Within HSE06 ΔSCF on r2SCAN geometries, a Ga atom (with a share of the trapped electrons; neighbours O at 1.87, 1.90 and 1.94 Å; nearest metal Ga at 2.66 Å; 1.6 Å from the defect) at an O vacancy (charge 0; the missing O was bonded to 2 Ga and 1 Zn; nearest metals Ga at 1.5 Å, Ga at 1.6 Å, Zn at 1.9 Å, Ga at 3.5 Å and Zn at 3.5 Å) in amorphous InGaZnO_x (In/Ga/Zn molar ratio 1/3/2) (remark: not checked against measurements; a learned potential made the glass) is found to have a Ga 2p chemical shift in binding energy, referenced to the average of all Ga sites in the defect-free film of 0.25 eV.

Within LAK ΔSCF on r2SCAN geometries, a Ga atom (neighbours O at 1.86, 1.89, 1.92 and 2.04 Å; H at 1.82 Å; nearest metal Ga at 3.05 Å; 1.82 Å from the defect) at an O vacancy holding one H (charge -1; as H on metal; the missing O was bonded to 3 Ga; nearest metals Ga at 1.9 Å, Ga at 2.1 Å, Ga at 2.2 Å, Ga at 3.2 Å and Ga at 3.3 Å) in amorphous indium gallium oxide with an atomic In:Ga ratio of 1:5 (remark: not checked against measurements; a learned potential made the glass; metals trap two of the electrons, and in HSE06 such forms are almost never as stable as charge +1; without the cell's charged background, about 0.2 eV higher per unit of positive charge) is found to have a Ga 2p chemical shift in binding energy, referenced to the average of all Ga sites in the defect-free film of -0.37 eV.

A Ga atom (with a share of the trapped electrons; neighbours O at 1.90, 1.93 and 1.94 Å; nearest metal Ga at 2.62 Å; 1.71 Å from the defect) at an O vacancy with one H 2.3 Å away (charge -1; as H on metal; the missing O was bonded to 1 In and 3 Ga; the metals nearest to the vacant site are Ga at 1.6 Å, Ga at 1.7 Å, Ga at 2.3 Å, In at 2.7 Å and Ga at 3.3 Å) in amorphous indium gallium oxide with an atomic In:Ga ratio of 1:2 was studied in r2SCAN ΔSCF (remark: not checked against measurements; a learned potential made the glass; metals trap two of the electrons, and in HSE06 such forms are almost never as stable as charge +1; without the cell's charged background, about 0.2 eV higher per unit of positive charge), where its Ga 2p chemical shift in binding energy, referenced to the average of all Ga sites in the defect-free film equals -0.25 eV.

A Ga atom (bonded to 4 O at 1.87 to 1.92 Å; 3.3 Å from the defect's centre; 0.5 Å into the amorphous InGaZnO4 from the interface) at a Ga vacancy with added 2 H (charge +1; 2.0 Å into the amorphous InGaZnO4 from the interface) in a stack of non-crystalline Al₂O₃ layer over a non-crystalline InGaZnO₄ underlayer was studied in HSE06 ΔSCF (remark: atoms' shifts narrowly missed their lab check; one small model of the interface; includes a wider rearrangement of the stack), where its change in the same atom's Ga 2p binding energy on introducing the defect equals -0.10 eV.

Within r2SCAN ΔSCF, a Ga atom (neighbours O at 1.84, 1.87 and 1.93 Å; H at 1.58 Å; nearest metal In at 3.05 Å; 1.58 Å from the defect) at an O vacancy holding one H (charge +1; as H on metal; the missing O was bonded to 1 In, 2 Ga and 1 Zn; nearest metals Ga at 1.8 Å, In at 2.3 Å, Ga at 2.8 Å, Zn at 2.9 Å and Zn at 3.2 Å) in amorphous InGaZnO_x (In/Ga/Zn molar ratio 1/4/1) (remark: not checked against measurements; a learned potential made the glass; without the cell's charged background, about 0.2 eV higher per unit of positive charge) is found to have a Ga 2p chemical shift in binding energy, referenced to the average of all Ga sites in the defect-free film of 0.53 eV.

A Ga atom (bonded to 3 N at 1.97 to 2.00 Å and 1 Ga at 2.66 Å; 1.8 Å from the defect's centre; 3.6 Å into the GaN from the interface at the Ga face (0001) of GaN) at an N vacancy (charge -1; 3.9 Å into the GaN from the interface at the Ga face (0001) of GaN) in a stack of SiO₂/GaN system (polar GaN orientations) was studied in r2SCAN ΔSCF on HSE06 geometries (remark: atoms' shifts narrowly missed their lab check; one small model of the interface), where its Ga 2p binding energy minus its average over interior sites of the GaN without the defect equals -0.84 eV.

Within PBEsol ΔSCF on r2SCAN geometries, the Ga-Hf pair (Ga_Al–Hf_Al) in α-Al₂O₃ (charge -1, atom: Ga with 3 O at 1.93 Å, part of the defect) (remark: such values missed their lab check, which had only other elements) is found to have a Ga 2p XPS chemical shift vs. Ga on the Al site (q = 0) of -2.05 eV.

A Ga atom (bonded to 4 O at 1.80 to 1.87 Å; 2.0 Å from the defect's centre; 5.2 Å into the amorphous InGa3Zn2O8 from the interface) at an O vacancy (charge +2; 6.5 Å into the amorphous InGa3Zn2O8 from the interface) in a stack of non-crystalline Al₂O₃ layer over a non-crystalline InGa₃Zn₂O₈ underlayer was studied in r2SCAN ΔSCF on HSE06 geometries (remark: atoms' shifts narrowly missed their lab check; one small model of the interface; includes a wider rearrangement of the stack; atoms move off their sites), where its Ga 2p chemical shift from the average binding energy in the bulk-like region of the amorphous InGa₃Zn₂O₈ in the absence of the defect equals 0.91 eV.

Within r2SCAN ΔSCF, a Ga atom (neighbours O at 1.88, 1.92, 1.93 and 1.98 Å; H at 1.66 Å; nearest metal Ga at 2.80 Å; 1.66 Å from the defect) at interstitial H (charge -1; as H on metal; nearest metals Ga at 1.7 Å, Ga at 1.9 Å, Ga at 2.7 Å, Ga at 3.3 Å and Ga at 3.4 Å) in amorphous Ga-Zn oxide (Ga:Zn = 5:1) (remark: not checked against measurements; a learned potential made the glass; usually not the lowest form at this charge; without the cell's charged background, about 0.2 eV higher per unit of positive charge) is found to have a Ga 2p chemical shift in binding energy, referenced to the average of all Ga sites in the defect-free film of -0.31 eV.

Within LAK ΔSCF on r2SCAN geometries, the nearest metal to an H on metal at an O vacancy holding one H (charge -1; with two electrons trapped on metals) in amorphous In-Ga oxide (In:Ga = 3:1) (remark: not checked against measurements; a learned potential made the glass; without the cell's charged background, about 0.2 eV higher per unit of positive charge; most sites may ionize in a larger cell; some sites aren't minima in HSE06; some sites include a lasting rearrangement of the glass; most sites are probably less stable than at charge +1) is found to have an average Ga 2p binding energy shift for 7 sites occupied by Ga, with respect to the Ga average in the defect-free film of -0.04 eV, a lowest Ga 2p binding energy shift among 7 Ga sites with respect to the Ga average in the defect-free film of -0.23 eV and a Ga 2p core-level binding energy shift relative to the Ga average in the defect-free film (maximum over 7 sites where the atom is Ga) of 0.23 eV.

An Ir interstitial in GaN (charge -1, atom: Ga with 2 N at 1.86 to 1.90 Å and 1 Ir at 2.19 Å, 2.2 Å from the defect) was studied in r2SCAN ΔSCF (remark: such values missed their lab check, which had only other elements), where its Ga 2p core-level shift relative to the perfect crystal equals -0.42 eV, its initial-state contribution to the Ga 2p core-level shift relative to the perfect crystal equals -0.03 eV and its ΔEB(Ga 2p) due to final-state effects (vs. the pristine host) equals -0.39 eV.

Within HSE06 ΔSCF on r2SCAN geometries, a Ga atom (with a share of the trapped electrons; neighbours O at 1.85, 1.87 and 1.94 Å; nearest metal Ga at 2.45 Å; 1.4 Å from the defect) at an O vacancy (charge 0; the missing O was bonded to 3 Ga; nearest metals Ga at 1.4 Å, Ga at 1.9 Å, Ga at 2.3 Å, In at 3.4 Å and Ga at 3.7 Å) in amorphous indium gallium oxide with an atomic In:Ga ratio of 1:1 (remark: not checked against measurements; a learned potential made the glass) is found to have a Ga 2p chemical shift in binding energy, referenced to the average of all Ga sites in the defect-free film of -0.84 eV.

A Ga atom (neighbours O at 1.80, 1.80 and 1.80 Å; H at 1.68 Å; nearest metal Ga at 3.03 Å; 1.68 Å from the defect) at an O vacancy holding one H (charge +1; as H on metal; the missing O was bonded to 2 Ga and 1 Zn; nearest metals Ga at 1.8 Å, Ga at 1.8 Å, Zn at 2.6 Å, Zn at 3.2 Å and Ga at 3.4 Å) in amorphous InGaZnO_x (In/Ga/Zn molar ratio 1/3/6) was studied in LAK ΔSCF on r2SCAN geometries (remark: not checked against measurements; a learned potential made the glass; without the cell's charged background, about 0.2 eV higher per unit of positive charge), where its Ga 2p chemical shift in binding energy, referenced to the average of all Ga sites in the defect-free film equals 0.09 eV.

Within HSE06 ΔSCF, a Ga atom (bonded to 3 O at 1.82 to 1.96 Å and 1 Zn at 2.40 Å; 2.0 Å from the defect's centre; 2.6 Å into the amorphous InGaZn4O7 from the interface) at an O vacancy (charge 0; 2.0 Å into the amorphous InGaZn4O7 from the interface) in a stack of amorphous HfO2 on amorphous InGaZn4O7 (remark: atoms' shifts narrowly missed their lab check; one small model of the interface; includes a wider rearrangement of the stack; atoms move off their sites) is found to have a Ga 2p chemical shift from the average binding energy in the bulk-like region of the amorphous InGaZn₄O₇ in the absence of the defect of -0.80 eV.

A Ga atom (neighbours O at 1.85, 1.87, 1.87 and 1.90 Å; nearest metal Ga at 2.97 Å; 2.41 Å from the defect) at interstitial H (charge +1; as a hydroxyl; nearest metals Ga at 2.4 Å, Ga at 2.7 Å, Ga at 3.1 Å, Ga at 3.3 Å and Ga at 3.3 Å) in Ga₂O₃ in the amorphous state was studied in LAK ΔSCF on r2SCAN geometries (remark: not checked against measurements; a learned potential made the glass; without the cell's charged background, about 0.2 eV higher per unit of positive charge), where its Ga 2p chemical shift in binding energy, referenced to the average of all Ga sites in the defect-free film equals 0.72 eV.

Within PBEsol ΔSCF on HSE06 geometries, a Ga atom (bonded to 3 N at 1.91 to 1.93 Å and 1 F at 1.91 Å; bonded to the added F; 1.1 Å into the GaN from the interface at the Ga face (0001) of GaN) at an O vacancy with added 2 F (charge 0; 0.7 Å into the amorphous Al2O3 from the interface at the Ga face (0001) of GaN) in a stack of Al2O3 on GaN(0001) (remark: atoms' shifts narrowly missed their lab check; one small model of the interface; the glass has partly ordered) is found to have a Ga 2p binding energy minus its average over interior sites of the GaN without the defect of 0.48 eV, an initial-state contribution to the Ga 2p core-level shift relative to the mean line position inside defect-free GaN of 0.15 eV and a screening part of ΔBE(Ga 2p) vs. avg. BE inside defect-free GaN of 0.33 eV.

A Ga atom (neighbours O at 1.82, 1.83 and 1.88 Å; H at 1.67 Å; nearest metal Ga at 2.78 Å; 1.67 Å from the defect) at an O vacancy holding one H (charge -1; as H on metal; the missing O was bonded to 2 In and 2 Ga; nearest metals Ga at 1.7 Å, Ga at 1.9 Å, In at 2.9 Å, In at 3.4 Å and In at 3.4 Å) in amorphous In-Ga-Zn oxide (In:Ga:Zn = 3:2:1) was studied in LAK ΔSCF on r2SCAN geometries (remark: not checked against measurements; a learned potential made the glass; it may ionize in a larger cell; metals trap two of the electrons, and in HSE06 such forms are almost never as stable as charge +1; includes a lasting rearrangement of the glass; without the cell's charged background, about 0.2 eV higher per unit of positive charge), where its Ga 2p chemical shift in binding energy, referenced to the average of all Ga sites in the defect-free film equals 0.61 eV.

The metal atom (of those within 4 Å) whose 1s level changes most at interstitial H (charge +1) in amorphous InGaZnO_x (In/Ga/Zn molar ratio 1/1/2) was studied in LAK ΔSCF on r2SCAN geometries (remark: not checked against measurements; a learned potential made the glass; without the cell's charged background, about 0.2 eV higher per unit of positive charge; some sites include a lasting rearrangement of the glass), where its average Ga 2p binding energy shift for 11 sites occupied by Ga, with respect to the Ga average in the defect-free film equals 0.25 eV, its lowest Ga 2p binding energy shift among 11 Ga sites with respect to the Ga average in the defect-free film equals -0.29 eV, its Ga 2p core-level binding energy shift relative to the Ga average in the defect-free film (maximum over 11 sites where the atom is Ga) equals 0.58 eV, its average In 3d binding energy shift for 6 sites occupied by In, with respect to the In average in the defect-free film equals 0.14 eV, its lowest In 3d binding energy shift among 6 In sites with respect to the In average in the defect-free film equals -0.29 eV and its In 3d core-level binding energy shift relative to the In average in the defect-free film (maximum over 6 sites where the atom is In) equals 0.43 eV.